Calculated properties

compound; space group; method; result
monoclinic Mg₁₃Cd₂Zn₃Ni₃O₂₁; Cm, No. 8; LDA+U, by the generalised Bloch theorem; "gain of a spin spiral over the lowest collinear order, by the generalised Bloch theorem 1.1 meV per magnetic atom; period of the spin spiral, by the generalised Bloch theorem 12 Å"
tetragonal YFe₄Al₈; I4/mmm, No. 139; LDA, by the generalised Bloch theorem; gain of a spin spiral over the lowest collinear order, by the generalised Bloch theorem 0.0 meV per magnetic atom